Simulation summary

PET-OMAD-S (machine-learned potential) gives Al₂In₂BiAs₂Sb (Pmm2) an energy of formation of -0.1 eV/atom.

GGA-PBEsol gives ordered Ga₀.₅Sc₀.₅N (P3m1) (remark: doubtful: it includes the strain energy of another functional's geometry) an energy of formation of -1.3 eV/atom.

PET-MAD-S 1.6 (machine-learned potential) gives TiW (Pmmn) an energy of formation of 0.2 eV/atom.

BLYP predicts that InAuSe (Cmme) (remark: doubtful: it includes the strain energy of another functional's geometry) has an energy of formation of -0.2 eV/atom.